Computed values

G0W0@ωB97X-D3(BJ)//ωB97X-D3(BJ) gives gaseous Mo(MeCp)(CO)2 (name: dicarbonyl(methylcyclopentadienyl)molybdenum) (remark: not checked against measurements) a binding energy of the occupied level numbered 25 from the HOMO, degenerate sets counted once of 24.2 eV, a binding energy of the occupied level numbered 26 from the HOMO, degenerate sets counted once of 27.2 eV and a binding energy of the occupied level numbered 27 from the HOMO, degenerate sets counted once of 33.2 eV.
ωB97M-V/C-PCM//B3LYP-D4 gives the aqueous cleavage of the Si-O bond of Si(OH)2F-OSi(OH)3 (a cluster model of SiO2) by water (2 further explicit waters, in pure water, associative path) (remark: this method missed its lab check; the change with temperature is unreliable) a per-bond log10 TST rate (rate in s⁻¹) in water alone at T = 80 °C of 2.0 and a per-bond log10 TST rate (rate in s⁻¹) in water alone at T = 160 °C of 2.0.